Compound & Case & Theory & Remark & Result \\
\hline
Si_Al defect near the interface between amorphous Al$_2$O$_3$ and the amorphous SiO$_2$ beneath it & within a-Al$_2$O$_3$, 1.0 Å beyond interface 2, first shell of 4 O & HSE & one site in one model & net spin moment (charge state 0) 1 μB; length of the Si atom's shortest bond, to O (charge state 0) 1.664 Å; intrinsic atomic orbital (IAO) charge of the Si atom (charge state 0) 1.51 e; largest Hirshfeld spin of one atom, on Si (charge state 0) 0.31 μB \\
O vacancy with 2 N in place of 2 O beside it near the interface of amorphous SiO2 on β-Ga2O3(-201) & depth 1.0 Å in β-Ga$_2$O$_3$ (from interface 1) & HSE & one site in one model & net spin moment (charge state +3) 1 μB; largest Hirshfeld spin of one atom, on N (charge state +3) 0.59 μB \\
interstitial H near the interface of SiO2 on relaxed Si0.5Ge0.5(001) & in a-SiO$_2$, 1.0 Å from interface 2, nearest neighbours 1 Ge + 1 Si (q = +1) and 1 Si (q = -1) & HSE & one site in one model & net spin moment (charge state -1) 0.00 μB; length of the H atom's shortest bond, to Si (charge state -1) 1.446 Å; intrinsic atomic orbital (IAO) charge of the H atom (charge state -1) -0.15 e \\
Si monovacancy in the vicinity of the Si$_{0.75}$Ge$_{0.25}$(001)/SiO$_2$ interface with Si$_{0.75}$Ge$_{0.25}$ biaxially strained to the Si lattice parameter & 7.8 Å from interface 1 on the Si$_{0.75}$Ge$_{0.25}$ side, at a site with 1 Ge and 3 Si nearest neighbours & HSE & one site in one model & net spin moment (charge state -1) 1 μB; shortest distance across the vacancy, Si-Si (charge state -1) 2.71 Å; largest Hirshfeld spin of one atom, on Si (charge state -1) 0.42 μB \\
an adatom of Ti on free-standing monolayer TiS3 & - & HSE & the same atoms are lower as another defect; such sites, shapes and spins missed their lab check & net spin moment (charge +2) 0.0 μB; net spin moment (charge +1) 1 μB \\
interstitial H near the interface of Al2O3 on In-terminated InP(001) & 6.1 Å into the InP from interface 2, the lower cation-terminated (001) face of InP against Al2O3, bonded to 1 P at charge +1, bonded to 1 In at charge -1 & HSE & one site in one model; its depth differs with its charge & net spin moment (charge state -1) 0.00 μB; length of the H atom's shortest bond, to In (charge state -1) 2.033 Å; intrinsic atomic orbital (IAO) charge of the H atom (charge state -1) -0.27 e \\
an O vacancy with added H and F near the interface of amorphous HfO2 on amorphous SiO2 & 1.2 Å into the amorphous HfO2 from interface 1 & HSE & one site in one model & net spin moment (charge state +1) 1 μB; largest Hirshfeld spin of one atom, on Hf (charge state +1) 0.37 μB \\
interstitial H near the interface of pseudomorphic Ge on Si(001) & Δz = 7.3 Å into Ge from interface 1, 2 Ge bonded in the +1 state, 1 Ge in the -1 state & HSE & one site in one model; a charge may be bound only by the small cell & net spin moment (charge state 0) 1 μB; length of the H atom's shortest bond, to Ge (charge state 0) 1.654 Å; intrinsic atomic orbital (IAO) charge of the H atom (charge state 0) -0.08 e; largest Hirshfeld spin of one atom, on Ge (charge state 0) 0.11 μB \\